Simulation summary

Task: estimate the DFT-PBEsol result for Pd3Ta (Pm-3m, No. 221).
Answer: density ρ 13.83 g cm⁻³, mean nearest-neighbour (NN) spacing 2.769 Å, a 3.916 Å and mean bond length between the Pd site and its 12 nearest neighbours 2.769 Å